Ta–ligand bond scission (Ta((CH3)3CNH)(NH3)* → Ta(NH3)* + (CH3)3CNH*) on the N termination of ε-TaN(10-11) | rev-vdW-DF2 (remark: this method missed its lab check) | ETS − EIS, with the adsorbed reactant as initial state: 0.93 eV